Calculated properties

At the r2SCAN level, Fe2GaB2 (Pmmn) shows a G-modulus of 92 GPa and an elastic modulus (E) of 237 GPa.

At the r2SCAN level, MoB (Pnma) shows a G-modulus of 151 GPa and an elastic modulus (E) of 392 GPa. When MoB (α, I41/amd) is measured, the Young's modulus is 345 GPa (298 K).

At the r2SCAN level, Ta3W (Immm) shows a G-modulus of 80 GPa and an elastic modulus (E) of 215 GPa.

According to r2SCAN, KNa2CuGe3Si (Pmn2_1) has a G-modulus of 16 GPa and an elastic modulus (E) of 41 GPa.

According to r²SCAN+rVV10, Li6Bi7Te14 (R-3) has a G-modulus of 18 GPa and an elastic modulus (E) of 45 GPa.

At the r2SCAN level, Hf5Au4 (I4/mmm) shows a G-modulus of 47 GPa and an elastic modulus (E) of 127 GPa.

At the r2SCAN level, LuBiMg2O6 (P-1) shows a G-modulus of 49 GPa and an elastic modulus (E) of 129 GPa.

At the r2SCAN level, MgHgGeSiAsP3 (P1) shows a G-modulus of 37 GPa and an elastic modulus (E) of 96 GPa.

At the r²SCAN+rVV10 level, CsNb16Si4Te16 (P4/m) shows a G-modulus of 14 GPa and an elastic modulus (E) of 37 GPa.

At the r2SCAN level, Gd8V7O24 (P-1) shows a G-modulus of 83 GPa and an elastic modulus (E) of 213 GPa.

According to r2SCAN, NbMoAs2S4 (P2_1/c) has a G-modulus of 24 GPa and an elastic modulus (E) of 58 GPa.

At the r2SCAN level, Pd4Ag3Hg (Cmcm) shows a G-modulus of 38 GPa and an elastic modulus (E) of 106 GPa.

According to r2SCAN, Ca6ZrO8 (Fmmm) has a G-modulus of 73 GPa and an elastic modulus (E) of 181 GPa.

At the r2SCAN level, Nb2S (P4/nmm) shows a G-modulus of 51 GPa and an elastic modulus (E) of 124 GPa.

According to r2SCAN, Ba3SrAl8 (R3m) has a G-modulus of 35 GPa and an elastic modulus (E) of 83 GPa.

According to r²SCAN+rVV10, AgPbBiO2Te (P4/nmm) has a G-modulus of 29 GPa and an elastic modulus (E) of 74 GPa.